Simulation summary

HSE06 with spin-orbit coupling where it matters, at 300 K gives RhSCl (space group P-3m1, No. 164) a HSE06 hole DOS mass of 1.57 m₀.
r2SCAN+U gives Cs4AgNi2AuO8 (space group Cm) a density of 4.83 g/cm^3 and an energy above the lowest-energy combination of other phases of 22 meV per atom.
r2SCAN meta-GGA predicts that Ca4MgAl10C10 (space group P-3m1) has a heat of formation of -0.3 eV atom⁻¹.
r2SCAN+rVV10 with the gap of HSE06, with independent particles predicts that MgGaTeI2 (space group R3m, No. 160) (gap: HSE06, wavelength: 193, period: 100, width: 30, height: 150) has a film RI at 193 nm of 2.45 and a film extinction coefficient at 193 nm of 1.75.
r2SCAN+rVV10 gives TiNb2 (space group P-3m1) a compression modulus of 157 GPa.
r2SCAN+rVV10 with independent particles and HSE06's gap, where absorption reaches 1 per μm gives Ga2Te3 (space group Imm2) (remark: by direct transitions alone, 0.34 eV above the indirect gap) an E(α = 1 μm⁻¹) of 1.29 eV.
Meep, on r2SCAN gives W23Si44Bi8As2 (space group P4/mmm) (gap: HSE06, wavelength: 365, period: 100, width: 30, height: 150) an ER of the wire-grid polarizer (WGP) at 365 nm of 46.0 dB and a transmission of the wire grid at 365 nm of 61 %.
DD-r2SCANH with spin-orbit coupling gives Rb2TaNbO6 (space group I4mm, No. 107) an offset of the lowest direct gap above the band gap computed with DD-r²SCANH of 0.00 eV.
r2SCAN meta-GGA gives TlAlGeSiO6 (space group I41/a, No. 88) a heat of formation of -2.4 eV atom⁻¹.
a learned potential, harmonic, on a structure that the potential relaxed and DFT didn't gives TiRh2Pt5BeSi (space group I4mm, No. 107) a lowest zone-center optical phonon frequency (MLIP, imaginary shown as negative) of 72 cm⁻¹, a MLIP highest zone-center phonon frequency without the non-analytical correction of 479 cm⁻¹, a MLIP-predicted frequency of the softest cell-doubling mode (negative for an unstable mode) of 25 cm⁻¹, a frequency of the most unstable phonon mode with a machine-learned interatomic potential (negative, or 0 if all modes are stable) of 0 cm⁻¹, an upper limit of the phonon spectrum predicted by an ML potential of 479 cm⁻¹ and a mean phonon frequency ⟨ω⟩ (MLIP) of 205 cm⁻¹.
r2SCAN+U, with independent particles gives CuPd3O6 (space group Cmmm, No. 65) a film extinction coefficient at 248 nm of 1.50 and a film RI at 248 nm of 1.65.
r2SCAN meta-GGA predicts that Fe8OsAl6Si9 (space group P-1, No. 2) has a rigidity modulus of 123 GPa and a Young's modulus E of 297 GPa.